Calculated properties

Calculations on orthorhombic KCN in Cmc2_1, No. 36 with r2SCAN yield a heat of formation of 0.15 eV per atom. Experiment gives KCN (Fm-3m) a formation enthalpy of -113 kJ/mol (298 K).
Calculations on CuRhP2S6 in P-31c with r2SCAN+rVV10 yield a heat of formation of -0.38 eV per atom.
Calculations on perovskite YTiO3 with r2SCAN+rVV10 yield a heat of formation of -3.60 eV per atom.
With r2SCAN+U, we obtain for monoclinic Fe3(PO4)2F2 in C2, No. 5 a heat of formation of -2.21 eV per atom.
Calculations on VSO4 in Cmcm with r2SCAN+U yield a heat of formation of -1.87 eV per atom.
With r2SCAN+U, we obtain for tetragonal NaMnO2 in I-42d, No. 122 a heat of formation of -1.84 eV per atom.
Calculations on orthorhombic Er7Si2Po2 in Imm2, No. 44 with r2SCAN yield a heat of formation of -0.77 eV per atom.
With r2SCAN, we obtain for tetragonal KReO2(CN)2 in P4/mmm, No. 123 a heat of formation of -0.70 eV per atom.
Calculations on orthorhombic TlHfF5 in Amm2, No. 38 with r2SCAN yield a heat of formation of -3.33 eV per atom.
With r2SCAN+U, we obtain for monoclinic AgWF8 in P2_1/m, No. 11 a heat of formation of -2.31 eV per atom.
Calculations on monoclinic ordered KMoBr2.5Cl1.5 in C2, No. 5 with r2SCAN yield a heat of formation of -1.33 eV per atom.
Calculations on trigonal NiCo2Cl6 in P-3m1, No. 164 with r2SCAN+U yield a heat of formation of -1.06 eV per atom.
Calculations on hexagonal SrIr3Si2 in P6/mmm, No. 191 with r2SCAN yield a heat of formation of -0.82 eV per atom.
Calculations on RbMnCrS2 in Cmme with r2SCAN yield a heat of formation of -1.09 eV per atom.
Calculations on orthorhombic RbAuS in Cmcm, No. 63 with PBE yield a heat of formation of -0.78 eV per atom.
Calculations on orthorhombic PdBe2 in Fddd, No. 70 with r2SCAN yield a heat of formation of -0.41 eV per atom.
Calculations on monoclinic CsTlCr2Cl6 in Cc, No. 9 with r2SCAN+U+rVV10 yield a heat of formation of -1.54 eV per atom.
Calculations on cubic Mn3Ru in Fm-3m, No. 225 with r2SCAN yield a heat of formation of -0.12 eV per atom.
With r2SCAN, we obtain for monoclinic LiOH·H2O in C2/m, No. 12 a heat of formation of -1.36 eV per atom. As measured, LiOH·H2O (C2/m) has a formation enthalpy of -188.77 kcal/mol for LiOH(H2O) (single crystal, 298 K).
With r2SCAN, we obtain for trigonal BaCd(SeO4)2 in P321, No. 150 a heat of formation of -1.40 eV per atom.
With HSE06, we obtain for Na6PbO5 in I4mm a heat of formation of -1.26 eV per atom.
Calculations on orthorhombic Sc3Co2CuC3 in Cccm, No. 66 with r2SCAN yield a heat of formation of -0.34 eV per atom.
Calculations on Hf2NiAsP in P63/mmc with r2SCAN yield a heat of formation of -1.15 eV per atom.
With r2SCAN+rVV10, we obtain for orthorhombic Cs2PtBi2 in Cmcm, No. 63 a heat of formation of -0.48 eV per atom.